Crystal	Symmetry	Case	Functional	Remark	Result
α-Al2O3	R-3c	N on O's site next to a vacancy of O, charge +1, atom: O with 4 Al at 1.88 to 2.05 Å, 2.5 Å from the defect	r²SCAN	-	Bader charge of O (ground state) -1.68 e; change in the Bader charge of O (from the perfect crystal) -0.01 e
(101)-oriented α-cristobalite SiO₂ with a single-silanol surface concentration of 4.9 × 10¹⁴ cm⁻²	-	O atom (in Cl2HfO; bonded to Hf; accepting an H bond from O) of the adsorbed product of the step O-HfCl3* + O → O-HfOCl2* + Cl (earlier: HfCl4 binds at O-H and loses Cl as HCl), coverage 0.61 per nm²	r²SCAN on r²SCAN+rVV10 geometries	the product may have lower forms	Bader charge of O (ground state) -0.74 e; local spin moment of O (ground state) 0.69 μB
m-ZrO₂	-	point defect Cᵢ, charge +4	r²SCAN	-	Bader charge of O (one atom 2.9 Å from the defect's centre, the higher in value of 2 sorts there) -1.28 e; Bader charge of O (one atom 3.1 Å from the defect's centre) -1.35 e; Bader charge of O (mean over 2 atoms 3.2 Å from the defect's centre) -1.31 e; Bader charge of O (mean over 2 atoms 3.3 Å from the defect's centre) -1.35 e; Bader charge of O (one atom 3.8 Å from the defect's centre) -1.33 e; Bader charge of O (one atom 4.4 Å from the defect's centre) -1.32 e
monoclinic HfO₂	P2₁/c	point defect Niᵢ, charge +2, atom: O with 1 Ni at 1.85 Å and 3 Hf at 2.14 to 2.20 Å, 1.9 Å from the defect	r²SCAN	-	Bader charge of O (ground state) -1.23 e; change in the Bader charge of O (from the perfect crystal) 0.07 e
InGaZnO₄	P2/m	point defect Oᵢ, Ga and Zn ordered in rows, charge 0, on the O site with 1 Ga at 1.94 Å and 3 In at 2.21 to 2.23 Å, atom: O with 2 Ga at 1.87 to 1.90 Å and 1 Zn at 1.97 Å, 4.7 Å from the defect	r²SCAN	-	Bader charge of O (ground state) -1.31 e; change in the Bader charge of O (from the perfect crystal) -0.01 e